Crystal  Case  Theory  Remark  Nuclear quadrupole coupling constant C_Q of ¹⁷O [MHz]  Electric-field-gradient (EFG) asymmetry η
amorphous InGaZnO4 (a-InGaZnO4)  O atom (bonded to 2 In, 1 Ga and 1 Zn at 1.87 to 2.38 Å), non-defective cell, melt-quench realization 3  r2SCAN  such values missed their lab check; a learned potential made the glass; the sign means little, as η is near 1  -3.71  0.92